Q: What does r²SCAN give for a gold-on-aluminum substitution (Au(Al)) in ordered Ga₀.₇₅Al₀.₂₅P (P4̄3m) (ordered phase of the alloy) (remark: this charge state isn't settled)?
A: The dNN(Au–P) at q = +1 is 2.36 angstrom, the Au dopant offset from the lattice site at q = +1 is 0.16 angstrom, the dNN(Au–P) at q = 0 is 2.38 angstrom and the Au dopant offset from the lattice site at q = 0 is 0.14 angstrom.